Task: estimate the DFT (PBE) result for a neutral hafnium vacancy defect (site 1 of 2) in ordered Hf$_{0.75}$Zr$_{0.25}$O$_2$ (Pmm2) (24 atoms per supercell).
Answer: theoretical max. energy gap near E$_F$ 3.678 eV and theoretical energy of the lowest unoccupied state relative to the highest occupied state 0.000 eV

Task: estimate the r2SCAN meta-GGA result for hafnium substituting for scandium in yttrium scandium indium nitride YSc$_2$InN$_4$ (I4/mmm) (substitution level 1/8).
Answer: theoretical max. energy gap near E$_F$ 0.987 eV and theoretical energy of the lowest unoccupied state relative to the highest occupied state 0.000 eV

Q: What does DFT-LDA give for aluminum substituting for tin in lead tin fluoride PbSnF$_4$ (C222$_1$) (substitution level 1/4) (remark: doubtful: the moment doesn't fit the electron count, so bands are partly filled on this k-mesh)?
A: The theoretical max. energy gap near E$_F$ is 2.489 eV and the theoretical energy of the lowest unoccupied state relative to the highest occupied state is 0.000 eV.
Experiment gives undoped PbSnF4 (fluorite, Fm-3m) a band gap of 3.5 eV (quenched to room temperature).

Task: estimate the DFT (PBEsol) result for gallium substituting for silicon (site 1 of 2) in ordered MgSn$_{0.25}$Ge$_{0.25}$Si$_{0.5}$N$_2$ (P1) (substitution level 1/4).
Answer: theoretical max. energy gap near E$_F$ 2.517 eV and theoretical energy of the lowest unoccupied state relative to the highest occupied state 0.000 eV

Task: estimate the DFT (PBE) result for ordered YSc$_{1.5}$In$_{0.5}$N$_3$ (Cm).
Answer: theoretical max. energy gap near E$_F$ 0.647 eV and theoretical energy of the lowest unoccupied state relative to the highest occupied state 0.647 eV

Q: What does DFT-LDA give for ordered Ge$_{1.5}$Si$_{1.5}$N$_4$ (Pm)?
A: The theoretical max. energy gap near E$_F$ is 3.399 eV and the theoretical energy of the lowest unoccupied state relative to the highest occupied state is 3.399 eV.

Task: estimate the HSE06+D3(BJ) result for Pb substituting for Al (site 2 of 2) in Al2B3N5 (R3m) (1 in 8).
Answer: theoretical max. energy gap near E$_F$ 1.440 eV, theoretical energy of the lowest unoccupied state relative to the highest occupied state 1.157 eV, total magnetization of the cell 1 μB and maximum spin magnetic moment on a single atom 0.283 μB

Q: What does LAK give for ordered MgSn$_{0.5}$Si$_{0.5}$N$_2$ (I$\bar{4}$)?
A: The theoretical max. energy gap near E$_F$ is 2.843 eV and the theoretical energy of the lowest unoccupied state relative to the highest occupied state is 2.843 eV.